{"compound": "4H-SiC", "system": "S-N pair (S_{C}–Nᵢ), 4H polytype, charge +1, on the C site with 4 Si at 1.88 to 1.90 Å", "method": "r²SCAN", "remark": "such values missed their lab check; the frozen core may make Si's shifts 10 to 20% too large", "initial-state shift in Si 2p core-electron binding energy (ΔCEBE) from its perfect-crystal value, for a single atom 3.8 Å from the defect center [eV]": 0.23}